DFT results

## thulium scandium telluride Tm3ScTe6 in C2/m
r²SCAN results
enthalpy of formation: -1.59 eV/atom